Simulation summary

| compound | symmetry | functional | result |
|---|---|---|---|
| HfTaNbC₃ | P4mm, no. 99 | PET-OMat-S (machine-learned potential) | C44 143.0 GPa; isotropic Poisson ratio (VRH) 0.238; polycrystalline longitudinal elastic wave velocity v_l 6.619 km s⁻¹; polycrystalline transverse sound velocity 3.882 km s⁻¹; Debye temperature derived from elastic moduli 564.5 K |
| Mg2YAg3 | P4/mmm | PET-MAD-S 1.6 (machine-learned potential) | C44 38.74 GPa; isotropic Poisson ratio (VRH) 0.318; polycrystalline longitudinal elastic wave velocity v_l 3.881 km s⁻¹; polycrystalline transverse sound velocity 2.004 km s⁻¹; Debye temperature derived from elastic moduli 245.9 K |
| Pd5Ni | P4/mmm | EAM (force field) | C44 72.95 GPa; isotropic Poisson ratio (VRH) 0.375; polycrystalline longitudinal elastic wave velocity v_l 4.636 km s⁻¹; polycrystalline transverse sound velocity 2.073 km s⁻¹; Debye temperature derived from elastic moduli 287.3 K |
| HfZr₄Cu | P4/mmm, no. 123 | PET-OMAD-S (machine-learned potential) | C44 48.08 GPa; isotropic Poisson ratio (VRH) 0.390; polycrystalline longitudinal elastic wave velocity v_l 3.870 km s⁻¹; polycrystalline transverse sound velocity 1.642 km s⁻¹; Debye temperature derived from elastic moduli 202.4 K |
| ZrPt2S5Se | P3m1 | rVV10 | C44 17.05 GPa; isotropic Poisson ratio (VRH) 0.239 |
| W₄Cu | I4/m, no. 87 | PET-OMAD-S (machine-learned potential) | C44 120.8 GPa; isotropic Poisson ratio (VRH) 0.367; polycrystalline longitudinal elastic wave velocity v_l 4.529 km s⁻¹; polycrystalline transverse sound velocity 2.073 km s⁻¹; Debye temperature derived from elastic moduli 281.7 K |
| Sc₂HfN₃ | I4/mmm, no. 139 | SevenNet-l3i5 (machine-learned potential) | C44 125.9 GPa; isotropic Poisson ratio (VRH) 0.251; polycrystalline longitudinal elastic wave velocity v_l 7.433 km s⁻¹; polycrystalline transverse sound velocity 4.288 km s⁻¹; Debye temperature derived from elastic moduli 627.9 K |
| Hf2MoCu | Fm-3m | r²SCAN | C44 72.37 GPa; isotropic Poisson ratio (VRH) 0.321; polycrystalline longitudinal elastic wave velocity v_l 4.430 km s⁻¹; polycrystalline transverse sound velocity 2.275 km s⁻¹; Debye temperature derived from elastic moduli 293.1 K |